First-principles data

Q: What does VASP (PBEsol) give for CdTe doped with sodium (10^20.2 cm⁻³) and chlorine (10^17 cm⁻³) at a growth temperature of 400 °C and an anion share of 0.3?
A: The log10 of the free hole concentration p in cm⁻³ is 10.88, the log10 of the compensating charge concentration in cm⁻³ is 19.07 and the supersaturation of the dopant is 0.342 eV.

Q: What does our DFT code (r²SCAN) give for GaSe, doped with 10^18 cm⁻³ P, grown at 500 °C with anion share 0.75?
A: The log10 of the free hole concentration p in cm⁻³ is 16.95, the acceptor level measured from the valence-band edge is 0.193 eV, the log10 of the compensating charge concentration in cm⁻³ is 12.52 and the supersaturation of the dopant is 0.458 eV.

Task: estimate the VASP (PBEsol with hybrid band edges) result for WSe2 with 20% WS2, doped with 10^20.7 cm⁻³ Nb, grown at 1100 °C with anion share 0.65.
Answer: log10 of the free hole concentration p in cm⁻³ 20.70, acceptor level measured from the valence-band edge 0.149 eV and supersaturation of the dopant -0.0528 eV

Q: What does our DFT code (r²SCAN) give for SnS doped with sodium (10^19.42 cm⁻³) and germanium (10^20.7 cm⁻³) at a growth temperature of 200 °C and an anion share of 1?
A: The log10 of the free hole concentration p in cm⁻³ is 19.43, the base-10 logarithm of the equilibrium solubility in cm⁻³ is 19.20 and the supersaturation of the dopant is 0.0372 eV.

Q: What does our DFT code (r²SCAN) give for BAs grown at 900 °C (anion share 1) with Be at a doping level of 10^18.75 cm⁻³?
A: The log10 of the free hole concentration p in cm⁻³ is 18.75 and the supersaturation of the dopant is -0.358 eV.

Q: What does HSE (33% exact exchange) defect energies in mass action give for GaSb grown at 500 °C (anion share 0.65) with Zn at a doping level of 10^19.4 cm⁻³?
A: The log10 of the free hole concentration p in cm⁻³ is 19.40, the log10 of the compensating charge concentration in cm⁻³ is 13.56 and the supersaturation of the dopant is -0.442 eV.

Task: estimate the VASP (PBEsol with hybrid band edges) result for GaSb with 40% AlSb, doped with 10^20.05 cm⁻³ Ge, grown at 700 °C with anion share 0 and 10^−3 bar of hydrogen, annealed at 350 °C.
Answer: log10 of the free hole concentration p in cm⁻³ 19.88, acceptor level measured from the valence-band edge 0.0187 eV, base-10 logarithm of the equilibrium solubility in cm⁻³ 20.25 and supersaturation of the dopant -0.0509 eV

Q: What does our DFT code (r²SCAN) give for beryllium-doped BP with a dopant concentration of 10^19.4 cm⁻³, annealed at 575 °C after growth at 1100 °C, an anion share of 0.5 and a hydrogen partial pressure of 10^−3 bar?
A: The log10 of the free hole concentration p in cm⁻³ is 19.40, the log10 of the compensating charge concentration in cm⁻³ is 12.47 and the supersaturation of the dopant is 0.139 eV.

Task: estimate the DFT code (r²SCAN) result for 10^20.4 cm⁻³ Mg-doped CuGaO2 from growth at 1100 °C, Cu share 1 and anion share 0.75.
Answer: log10 of the free hole concentration p in cm⁻³ 20.21 and supersaturation of the dopant -0.641 eV

Q: What does VASP (PBEsol with hybrid band edges) give for beryllium-doped GaAs with a dopant concentration of 10^20.7 cm⁻³, annealed at 550 °C after growth at 1000 °C, an anion share of 0.65 and a hydrogen partial pressure of 10^−1 bar?
A: The log10 of the free hole concentration p in cm⁻³ is 20.35, the acceptor level measured from the valence-band edge is 0.0202 eV and the supersaturation of the dopant is 0.00644 eV.

Task: estimate the VASP (PBEsol with hybrid band edges) result for 4H-SiC, doped with 10^19.6 cm⁻³ Al, grown at 1200 °C with anion share 0.8 and 10^0 bar of hydrogen (remark: hydrogen from H2 or its compound with the anion, whichever gives it the lower chemical potential).
Answer: log10 of the free hole concentration p in cm⁻³ 16.47, acceptor level measured from the valence-band edge 0.354 eV, base-10 logarithm of the equilibrium solubility in cm⁻³ 18.44 and supersaturation of the dopant 0.558 eV

Q: What does VASP (PBEsol with hybrid band edges) give for beryllium-doped BP with a dopant concentration of 10^18.5 cm⁻³, annealed at 575 °C after growth at 900 °C, an anion share of 0.25 and a hydrogen partial pressure of 10^−3 bar?
A: The log10 of the free hole concentration p in cm⁻³ is 18.23, the log10 of the compensating charge concentration in cm⁻³ is 13.54 and the supersaturation of the dopant is -0.0173 eV.

Task: estimate the VASP (PBEsol) result for MoS2 grown at 700 °C (anion share 0) with Nb at a doping level of 10^19.5 cm⁻³.
Answer: log10 of the free hole concentration p in cm⁻³ 19.04 and supersaturation of the dopant -0.197 eV

Task: estimate the VASP (PBEsol) result for lithium-doped CdTe containing 40 mol% CdSe, with a dopant concentration of 10^17 cm⁻³, grown at 1000 °C and anion share 0.65.
Answer: log10 of the free hole concentration p in cm⁻³ 17.24, acceptor level measured from the valence-band edge 0.0597 eV, base-10 logarithm of the equilibrium solubility in cm⁻³ 21.45 and supersaturation of the dopant -1.04 eV

Q: What does VASP (PBEsol with hybrid band edges) give for GaAs grown at 800 °C (anion share 0.5) with Mg at a doping level of 10^18.3 cm⁻³?
A: The log10 of the free hole concentration p in cm⁻³ is 18.30, the log10 of the compensating charge concentration in cm⁻³ is 15.04 and the supersaturation of the dopant is -0.150 eV.

Q: What does our DFT code (r²SCAN) give for Ge, doped with 10^20.4 cm⁻³ Ga, grown at 900 °C?
A: The log10 of the free hole concentration p in cm⁻³ is 20.40 and the base-10 logarithm of the equilibrium solubility in cm⁻³ is 20.94.

Task: estimate the VASP (PBEsol) result for Ga-doped Si (10^19 cm⁻³) grown at 1000 °C.
Answer: log10 of the free hole concentration p in cm⁻³ 19.00, log10 of the compensating charge concentration in cm⁻³ 12.83 and supersaturation of the dopant -0.311 eV

Q: What does VASP (PBEsol with hybrid band edges) give for SnO, doped with 10^20 cm⁻³ Na and 10^19.4 cm⁻³ Pb, grown at 300 °C with anion share 1?
A: The log10 of the free hole concentration p in cm⁻³ is 20.00, the log10 of the compensating charge concentration in cm⁻³ is 15.68, the base-10 logarithm of the equilibrium solubility in cm⁻³ is 17.50 and the supersaturation of the dopant is 0.500 eV.

Task: estimate the VASP (PBEsol with hybrid band edges) result for WS2 grown at 600 °C (anion share 0.1) with As at a doping level of 10^18 cm⁻³.
Answer: log10 of the free hole concentration p in cm⁻³ 16.90 and supersaturation of the dopant 0.0311 eV

Task: estimate the DFT code (r²SCAN) result for AlSb grown at 900 °C (anion share 0.7) with Be at a doping level of 10^20.5 cm⁻³.
Answer: log10 of the free hole concentration p in cm⁻³ 20.50, acceptor level measured from the valence-band edge 0.0293 eV and supersaturation of the dopant 0.213 eV

Q: What does VASP (PBEsol with hybrid band edges) give for ZnSe, doped with 10^18 cm⁻³ Li, grown at 1000 °C with anion share 1?
A: The log10 of the free hole concentration p in cm⁻³ is 17.13 and the supersaturation of the dopant is -0.624 eV.

Task: estimate the VASP (PBEsol with hybrid band edges) result for GaSb, doped with 10^17.4 cm⁻³ Cd, grown at 600 °C with anion share 0.5.
Answer: log10 of the free hole concentration p in cm⁻³ 18.22, log10 of the compensating charge concentration in cm⁻³ 14.55 and supersaturation of the dopant -0.629 eV

Q: What does VASP (PBEsol with hybrid band edges) give for CdTe grown at 1000 °C (anion share 0.3) with P at a doping level of 10^18.8 cm⁻³?
A: The log10 of the free hole concentration p in cm⁻³ is 18.28, the log10 of the compensating charge concentration in cm⁻³ is 18.56, the base-10 logarithm of the equilibrium solubility in cm⁻³ is 18.90 and the supersaturation of the dopant is -0.0443 eV.

Task: estimate the VASP (PBEsol with hybrid band edges) result for CuI grown at 350 °C (anion share 1) with S at a doping level of 10^15.1 cm⁻³.
Answer: log10 of the free hole concentration p in cm⁻³ 19.48, log10 of the compensating charge concentration in cm⁻³ 17.88, base-10 logarithm of the equilibrium solubility in cm⁻³ 19.16 and supersaturation of the dopant -0.289 eV